Silicon at the hafnium position adjacent to scandium at the hafnium position in monoclinic HfO2 was studied in HSE06 hybrid DFT (remark: some electrons of Sc_Hf–Si_Hf(-3) may be the host's own; some electrons of Si_Hf(-2) may be the host's own), where its binding energy ((Sc_Hf–Si_Hf) (q = -3) from Sc_Hf (q = -1) + Si_Hf (q = -2), isolated defects minus complex) equals -0.16 eV.